Calculated properties

## InBCO, isolated sheet
GLLB-SC results
effective mass of electrons: 0.62 m_e

## orthorhombic Y2BiNbO7 [No. 74]
BLYP results
calculated VBM–CBM gap: 2.18 eV

## CsCl-type LaHg [No. 221], (001) plane strained biaxially by -1.5%
r2SCAN results
remark: without LO-TO splitting
highest-frequency Γ mode without LO–TO splitting: 76 cm-1

## InBi [Pmmn], -3% biaxial strain in the (001) plane, other dimensions held
PET-OMAD-S (machine-learned potential) results
remark: without LO-TO splitting
highest-frequency Γ mode without LO–TO splitting: 145 cm-1

## InAlO3 [R3c], +1% biaxial strain in the (11-20) plane, other dimensions held
PBEsol results
calculated minimum direct energy gap: 2.307 eV

## monoclinic PbGe3Si2N8 [No. 5]
HSE06@PBE results
calculated VBM–CBM gap: 2.65 eV

## cubic Cs2TlNiF6 [No. 225]
LDA results
calculated density: 6.472 g/cc
⟨d_NN⟩: 2.187 Å
a: 8.706 Å
mean distance d_avg of the 6 nearest atoms from the Ni site: 1.888 Å

## tetragonal K2TaNbS6 [No. 123]
SevenNet-l3i5 (machine-learned potential) results
minimum optical phonon frequency ω_min at the Γ point (imaginary modes negative): -94.22 cm-1

## monoclinic AgP2 (silver diphosphide) [No. 14], (001) plane strained biaxially by +2%
PBEsol results
first-shell Ag bond distance (max.): 2.815 Å
strain perpendicular to the (001) plane: -2.271 %

## trigonal Ga3B3N5As [No. 156], (0001) plane strained biaxially by -0.75%
rev-vdW-DF2 results
V/N: 10.0 Å³/atom

## orthorhombic Sn2CGe [No. 25]
PBEsol+D3 results
E_f: 0.60 eV per atom

## alpha-CsReO4 [I41/amd]
PBEsol results
remark: doubtful
hole effective mass (harmonic mean over directions): 3.518 m_e

## trigonal Ge2As2Te5 [No. 164], uniaxial strain ε = +1.5% along [11-20]
GW (G0W0@PBE) results
remark: doubtful: the k-points may have missed a band edge, or a crossing of bands
calculated VBM–CBM gap: 0.34 eV

## Nb2C [P-3m1], +0.8% biaxial strain in the (0001) plane
PBEsol results
remark: without LO-TO splitting
highest-frequency Γ mode without LO–TO splitting: 623 cm-1

## tetragonal K2ZrWSe6 [No. 123]
PET-MAD-S 1.6 (machine-learned potential) results
V/N: 26.9 Å³/atom

## rhombohedral MnSe (manganese selenide) [No. 166], (0001) plane strained biaxially by +1%
vdW-DF results
highest spin moment of any atom: 4.369 μ_B

## hexagonal LuRu3B2 [No. 191], (0001) biaxial strain, ε_∥ = +3%, ε_⊥ = 0
WC results
electronic DOS in a window of about ±0.2 eV centered on the Fermi energy: 0.686 states/eV per atom

## Fe2PtNi5 [P4/mmm]
LDA results
electronic DOS in a window of about ±0.2 eV centered on the Fermi energy: 0.894 states/eV per atom
degree of spin polarisation around E_F: -58.90 %
highest spin moment of any atom: 2.813 μ_B

## tetragonal V2NiB [No. 82]
PBE results
a: 8.812 Å
length of lattice vector c: 4.407 Å

## orthorhombic ordered Hf0.5Zr0.5S2 [No. 59]
LDA results
V/N: 19.5 Å³/atom

## tetragonal ordered Sn0.0625Ge0.0625Si0.875 [No. 111]
rSCAN results
remark: doubtful: it includes the strain energy of another functional's geometry
E_f: 0.04 eV per atom

## trigonal BaSrCd4As4 [No. 164]
PBE results
calculated VBM–CBM gap: 0.15 eV

## rhombohedral MgGeN2 (magnesium germanium nitride) [No. 160]
PBEsol results
remark: doubtful: the gap is so narrow that the bands may be inverted
hole effective mass (harmonic mean over directions): 0.288 m_e

## GeSe (germanium selenide), isolated sheet, -2% in-plane biaxial strain
LDA results
E_vac − E_CBM: 3.51 eV

## rhombohedral Ta3Al2C3Si2 [No. 160]
SevenNet-0 (machine-learned potential) results
V/N: 13.1 Å³/atom

## monoclinic ordered Hf0.25Zr0.75O2 [No. 15]
MACE-MPA-0+D3(BJ) (machine-learned potential) results
E_f: -3.61 eV per atom

## rhombohedral RbNiSbO4 [No. 148]
r2SCAN results
net spin moment: 0.00 Bohr magnetons per atom

## Li8TiGeO8 [Amm2]
PBEsol+U results
remark: doubtful
hole effective mass (harmonic mean over directions): 2.946 m_e

## orthorhombic Mg3HgSTe3 [No. 25], uniaxial strain ε = +0.5% along [100]
vdW-DF2 results
effective mass of electrons: 0.16 m_e

## ZrNb3Si4 [Pm]
PBE results
calculated VBM–CBM gap: 0.00 eV

## NaSbSe2 [R-3m]
PBE results
V/N: 26.5 Å³/atom

## monoclinic ordered PtGe0.25Si0.75 [No. 6], uniaxial strain ε = +2.4% along [100]
PBEsol results
V/N: 15.3 Å³/atom